First-principles data

Calculations on the (0001) face of Y2Pt6Si [R-3m, No. 166] (slab thickness = 17.3 Å) with DFT-HSE06 yield a density of states within about 0.2 eV of the Fermi energy of 0.222 states/eV per atom.
Calculations on the (110) surface of Ti4CN3 [P2/c] (7.6 Å film) with DFT-HSE06 yield a density of states within about 0.2 eV of the Fermi energy of 0.189 states/eV per atom.
With r2SCAN+rVV10, we obtain for MnGe2 [I4/mcm, No. 140] a density of states within about 0.2 eV of the Fermi energy of 0.421 states/eV per atom, a spin polarization near E_F of -19.80 % and a maximum atom-resolved spin moment of 2.445 μB.
Calculations on the (001) face of V2MoO6 [P42/mnm, No. 136] (slab thickness = 16.5 Å) with PBEsol+U yield a density of states within about 0.2 eV of the Fermi energy of 0.150 states/eV per atom, a spin polarization near E_F of 100 % and a maximum atom-resolved spin moment of 1.719 μB.
Calculations on the (100) face of CaIrCoSi2 [I-4m2, No. 119] (slab thickness = 7.9 Å) with DFT (LDA) yield a density of states within about 0.2 eV of the Fermi energy of 0.516 states/eV per atom.
With WC, we obtain for the (110) face of La2AgCu [P4/mmm, No. 123] (slab thickness = 13.1 Å) a density of states within about 0.2 eV of the Fermi energy of 1.128 states/eV per atom.
Calculations on a (0001) slab of TaRu3 (approximately 9 Å thick, with Rh on the outermost Ru sites) with DFT (LDA) yield a density of states within about 0.2 eV of the Fermi energy of 1.037 states/eV per atom.
Calculations on the (001) surface of LaZr2Sn [Cmcm] (6.6 Å film) with DFT-PBEsol yield a density of states within about 0.2 eV of the Fermi energy of 1.385 states/eV per atom.